{"compound": "hexagonal Ru", "space_group": "P6₃/mmc, No. 194", "system": "cleavage through a sheet of Cu on Ru sites in the (0001) plane, 15.79 Cu per nm² or 1 per primitive cell of the plane, neutral cell, cut between atomic planes 2.13 Å apart", "method": "DFT-r2SCAN", "remark": "not checked against measurements", "relaxed work of separation (both faces together) [J/m²]": 3.85}
{"compound": "cubic Pt", "space_group": "Fm3̄m, No. 225", "system": "cleavage on the (311) plane, cut between atomic planes 1.19 Å apart", "method": "PBEsol on rescaled r2SCAN geometries", "remark": "not checked against measurements", "relaxed work of separation (both faces together, in the 1×1 cell) [J/m²]": 4.40, "rigid work of separation (both faces together, unrelaxed) [J/m²]": 4.76, "peak traction (in rigid separation, estimated at r2SCAN's peak opening) [GPa]": 30.4}
{"compound": "cubic Ir₃Ta", "space_group": "Pm3̄m, No. 221", "system": "cleavage on the (111) plane, L12 structure, cut between atomic planes 2.25 Å apart, with Ir and Ta outermost on both sides", "method": "RPBE on rescaled r2SCAN geometries", "remark": "not checked against measurements", "relaxed work of separation (both faces together, in the 1×1 cell) [J/m²]": 4.94, "rigid work of separation (both faces together, unrelaxed) [J/m²]": 5.17, "peak traction (in rigid separation, estimated at r2SCAN's peak opening) [GPa]": 39.5}
{"compound": "FePd", "space_group": "P4/mmm", "system": "cleavage on the (001) plane, L10 structure, cut between atomic planes 1.86 Å apart, with Fe outermost on one side and Pd on the other", "method": "DFT-PBEsol", "remark": "not checked against measurements", "relaxed work of separation (both faces together, in the 1×1 cell) [J/m²]": 4.61, "rigid work of separation (both faces together, unrelaxed) [J/m²]": 4.67, "peak traction (in rigid separation) [GPa]": 30.6, "opening at the peak traction [Å]": 0.6, "rigid work of separation per broken bond [eV]": 0.52}
{"compound": "cubic Ir", "space_group": "Fm3̄m, No. 225", "system": "cleavage on the (210) plane, with a stepped cut in a cell of 4.71 × 7.19 Å at 77°", "method": "DFT-r2SCAN", "remark": "not checked against measurements", "relaxed work of separation (both faces together, for the lowest structure found in r2SCAN) [J/m²]": 6.51}
{"compound": "tetragonal BaTiO₃", "space_group": "P4mm, No. 99", "system": "cleavage on the (001) plane, tetragonal perovskite structure, with a stepped cut in a cell of 7.94 × 7.94 Å", "method": "DFT-r2SCAN", "remark": "not checked against measurements; in r2SCAN the structure is unstable, or nearly so, even before it's strained; may depend on the slab's thickness", "relaxed work of separation (both faces together, for the lowest structure found in r2SCAN) [J/m²]": 2.14}
{"compound": "cubic Au", "space_group": "Fm3̄m, No. 225", "system": "cleavage on the (110) plane, with a stepped cut in a cell of 2.92 × 8.25 Å", "method": "r2SCAN+rVV10 on r2SCAN geometries", "remark": "not checked against measurements", "relaxed work of separation (both faces together, for the lowest structure found in r2SCAN) [J/m²]": 2.70}
{"compound": "cubic Cu", "space_group": "Fm3̄m, No. 225", "system": "cleavage through a sheet of Mg on Cu sites in the (100) plane, 3.92 Mg per nm² or 1 per 4 primitive cells of the plane, neutral cell, cut between atomic planes 1.79 Å apart", "method": "DFT-r2SCAN", "remark": "not checked against measurements", "relaxed work of separation (both faces together) [J/m²]": 3.03}
{"compound": "hexagonal VSi₂", "space_group": "P6₂22, No. 180", "system": "cleavage on the (0001) plane, C40 structure, cut between atomic planes 2.11 Å apart, with V and Si outermost on both sides", "method": "DFT-r2SCAN", "remark": "not checked against measurements; r2SCAN probably overstates the clean faces' magnetism", "relaxed work of separation (both faces together, in the 1×1 cell) [J/m²]": 4.15, "rigid work of separation (both faces together, unrelaxed) [J/m²]": 4.26, "peak traction (in rigid separation) [GPa]": 39.0, "opening at the peak traction [Å]": 0.51, "rigid work of separation per broken bond [eV]": 0.79}
{"compound": "cubic Mo", "space_group": "Im3̄m, No. 229", "system": "cleavage through a sheet of Al on Mo sites in the (100) plane, 2.52 Al per nm² or 1 per 4 primitive cells of the plane, neutral cell, cut between atomic planes 1.58 Å apart", "method": "r2SCAN+rVV10 on r2SCAN geometries", "remark": "not checked against measurements; r2SCAN probably overstates the clean faces' magnetism", "relaxed work of separation (both faces together) [J/m²]": 6.95}
{"compound": "Rh", "space_group": "Fm-3m", "system": "cleavage through a sheet of Pb on Rh sites in the (111) plane, 4.0 Pb per nm² or 1 per 4 primitive cells of the plane, neutral cell, cut between atomic planes 2.19 Å apart", "method": "r2SCAN+rVV10 on r2SCAN geometries", "remark": "not checked against measurements; r2SCAN probably overstates the clean faces' magnetism", "relaxed work of separation (both faces together) [J/m²]": 3.86}
{"compound": "hexagonal Mg", "space_group": "P6₃/mmc, No. 194", "system": "cleavage on the (10-11) plane, cut between atomic planes 2.02 Å apart", "method": "DFT-r2SCAN", "remark": "not checked against measurements", "relaxed work of separation (both faces together, in the 1×1 cell) [J/m²]": 1.44, "rigid work of separation (both faces together, unrelaxed) [J/m²]": 1.448, "peak traction (in rigid separation) [GPa]": 8.39, "opening at the peak traction [Å]": 0.74, "rigid work of separation per broken bond [eV]": 0.24}